According to MACE-MPA-0 (machine-learned potential), As2SiO5 (Cmc21) (remark: doubtful: it relaxed to a cell whose proportions differ from the given one's by over 8%; without LO-TO splitting) has a highest phonon wavenumber at q = 0 (without LO–TO splitting) of 1051 cm^-1.

According to HSE06, Au3Ni (#123) (biaxially strained by -1.5% in the (001) plane) (remark: without LO-TO splitting) has a highest phonon wavenumber at q = 0 (without LO–TO splitting) of 211 cm^-1.

According to PET-OMat-S (machine-learned potential), Pb3SSeTe (#156) (remark: without LO-TO splitting) has a highest phonon wavenumber at q = 0 (without LO–TO splitting) of 174 cm^-1.

According to BEEF-vdW, Ni5Ta (#189) (remark: without LO-TO splitting) has a highest phonon wavenumber at q = 0 (without LO–TO splitting) of 279 cm^-1.

At the r2SCAN level, GaOSc3 (#221) (at the lattice parameters of Sc3AlO) (remark: without LO-TO splitting) shows a highest phonon wavenumber at q = 0 (without LO–TO splitting) of 498 cm^-1.

At the HSE06 level, C2CrMoTaV (#99) (-1% uniaxial deformation along [110]) (remark: without LO-TO splitting) shows a highest phonon wavenumber at q = 0 (without LO–TO splitting) of 723 cm^-1.

At the r2SCAN+D3(BJ) level, CuK5O4 (#12) (remark: without LO-TO splitting) shows a highest phonon wavenumber at q = 0 (without LO–TO splitting) of 506 cm^-1.

At the vdW-DF2 level, Al2CuPt (#139) (remark: without LO-TO splitting) shows a highest phonon wavenumber at q = 0 (without LO–TO splitting) of 250 cm^-1.

At the HSE06 level, AgCuTi4 (#65) (remark: without LO-TO splitting) shows a highest phonon wavenumber at q = 0 (without LO–TO splitting) of 318 cm^-1.

At the HSE06 level, As2Ga3InP2 (#156) (under an applied pressure of 4 GPa) (remark: without LO-TO splitting) shows a highest phonon wavenumber at q = 0 (without LO–TO splitting) of 395 cm^-1.

According to PBEsol, Al2CaO4 (#11) (biaxially strained by -1.6% in the (001) plane) (remark: without LO-TO splitting) has a highest phonon wavenumber at q = 0 (without LO–TO splitting) of 784 cm^-1.

According to PET-MAD-S 1.6 (machine-learned potential), MoWGe2Si2 (C2/m) (remark: without LO-TO splitting) has a highest phonon wavenumber at q = 0 (without LO–TO splitting) of 372 cm^-1.

According to HSE06, Ga2AlB3N2P4 (Cm) (-0.75% biaxial strain in the (001) plane) (remark: without LO-TO splitting) has a highest phonon wavenumber at q = 0 (without LO–TO splitting) of 953 cm^-1.

At the SG4 level, LiPSr (#187) (+2.4% equibiaxial strain in (11-20), other strain components zero) (remark: without LO-TO splitting) shows a highest phonon wavenumber at q = 0 (without LO–TO splitting) of 423 cm^-1.

According to r2SCAN, AlBNP (Pmc21) (remark: without LO-TO splitting) has a highest phonon wavenumber at q = 0 (without LO–TO splitting) of 883 cm^-1.

At the r2SCAN level, F6HgMgNa2 (#146) (+1% uniaxial deformation along [1-100]) (remark: without LO-TO splitting) shows a highest phonon wavenumber at q = 0 (without LO–TO splitting) of 459 cm^-1.